DFT results

Zn2BeSe3 in P31 by r2SCAN+rVV10 → net magnetic moment μ 0.0 μB per atom
Rh<sub>2</sub>SiSe<sub>5</sub> in R-3m by r2SCAN+rVV10 → net magnetic moment μ 0.0 μB per atom
BeGe<sub>2</sub>P<sub>2</sub> in P2<sub>1</sub> by r2SCAN+rVV10 → net magnetic moment μ 0.0 μB per atom
Li4Ba4ScB30 in P4/m by r2SCAN → net magnetic moment μ 0.0 μB per atom
Ti<sub>2</sub>HfO<sub>5</sub> in Cmc2<sub>1</sub> by r2SCAN+U → net magnetic moment μ 0.0 μB per atom
Pb<sub>8</sub>Pd<sub>8</sub>CoZr<sub>8</sub>Li in F-43m by r2SCAN (remark: the magnetic order is undecided) → net magnetic moment μ 0.1 μB per atom
Zr<sub>3</sub>Nd<sub>2</sub>N<sub>3</sub> in P4/nmm by r2SCAN (remark: 4f moments left out) → net magnetic moment μ 0.0 μB per atom
famatinite-type In<sub>0.25</sub>Ga<sub>0.75</sub>N by r2SCAN → net magnetic moment μ 0.0 μB per atom
Ta<sub>2</sub>TiO<sub>7</sub> in P2<sub>1</sub>/c by r2SCAN+rVV10 → net magnetic moment μ 0.0 μB per atom
AgCo<sub>2</sub>Zr in Fm-3m by r2SCAN → net magnetic moment μ 0.0 μB per atom
GaCoGeO<sub>5</sub> in Pnma by r2SCAN+U → net magnetic moment μ 0.0 μB per atom
marcasite-type manganese diantimonide in Pnnm by r2SCAN → net magnetic moment μ 0.0 μB per atom